Calculated properties

Formula	Space group	Case	Method	Computed ε(lowest unoccupied) − ε(highest occupied) [eV]
cubic VInF<sub>3</sub>	Pm-3m	-	SOGGA	0.060
antiperovskite Ca3SnO	Pm-3m	Br substituting for O, 1 in 8	SCAN	0.000